DFT results

Compound & System & Theory & Remark & Reaction energy per added molecule (on going from 2.05 to 2.74 per nm², negative if favourable) [eV] & Reaction energy per added molecule (on going from 2.74 to 3.08 per nm², negative if favourable) [eV] \\
\hline
bare (1-102)-oriented α-Al2O3 substrate & ordered monolayer of the sulfonic acid C10H5F17O3S (R-SO3H → RSO3* + H*, R = 1H,1H,2H,2H-perfluorodecyl, H* on a surface anion) & r2SCAN+rVV10 on rev-vdW-DF2 geometries & not checked against measurements; a small difference, which magnifies errors & -4.4 & -3.8 \\